Computed values

H-terminated Si(100)-(2×1), one H per surface dimer atom, reaction aniline → NHPh* + H* (by N-H scission, opening one of the surface's Si-Si bonds), supercell area of 1.18 nm² / r²SCAN+rVV10 / newly formed H-Si bond length in the product: 1.49 Å / newly formed N-Si bond length in the product: 1.74 Å